DFT results

* ZB InP, Si incorporated on the In sublattice complexed with N incorporated on the P sublattice (Si_{In}–N_{P}), charge +1, atom: P with 1 Si at 2.34 Å and 3 In at 2.61 to 2.66 Å, 2.3 Å from the defect: r2SCAN Bader charge of P (ground state) -1.01 e, change in the Bader charge of P (from the perfect crystal) -0.19 e